Task: estimate the r2SCAN+SOC result for Ag2 Hf2 Sc1 Y1 [P$\bar{1}$] (remark: doubtful: it includes the strain energy of another functional's geometry).
Answer: E$_{form}$ -0.12 eV per atom